LiCa2Mg3 (space group P63/mmc) | r²SCAN | energy of formation: -0.10 eV per atom
RbPb₂Cl₅ (space group I4/mcm, no. 140) | r2SCAN+rVV10 | energy of formation: -1.69 eV per atom
Bi₄PdSe₆ (space group R3̄m, no. 166) | rev-vdW-DF2 | energy of formation: -0.31 eV per atom
Ni2BeSi2 (space group P-3m1) | GGA-PBEsol | energy of formation: -0.54 eV per atom
Bi2HgO4 (space group C2/m) | r2SCAN+rVV10 | energy of formation: -1.08 eV per atom
BaCu2SnSe4 (space group Ama2) | r2SCAN+rVV10 | energy of formation: -0.87 eV per atom
MoNO₃(AsO₄) (space group C2, no. 5) | r2SCAN+D4 | energy of formation: -1.20 eV per atom
Ag3AuI4 (space group P-42m) | r2SCAN+D4 | energy of formation: -0.18 eV per atom
defect chalcopyrite HgIn2Te4 (space group I-4) | r2SCAN+rVV10 | energy of formation: -0.38 eV per atom
Cu₃Ga₄Al (space group P4/mmm, no. 123) | r2SCAN+rVV10 | energy of formation: -0.10 eV per atom
Rb₂ZrV₂O₈ (space group P3̄, no. 147) | r²SCAN | energy of formation: -2.81 eV per atom
Li2PtBi (space group F-43m) | r²SCAN | energy of formation: -0.56 eV per atom
ordered NaGeAs₀.₅P₀.₅ (space group R3m, no. 160) | GGA-PBE | energy of formation: -0.27 eV per atom
YGaAl (space group P6̄m2, no. 187) | r2SCAN+rVV10 | energy of formation: -0.66 eV per atom
TeO₂ (tellurium dioxide) (space group Pmc2₁, no. 26) | r2SCAN+rVV10 | energy of formation: -1.08 eV per atom [experimental value: TeO2 (P41212): formation enthalpy = -322.6 kJ/mol (298 K)]
CaAlCH (space group R3̄m, no. 166) | r²SCAN | energy of formation: -0.44 eV per atom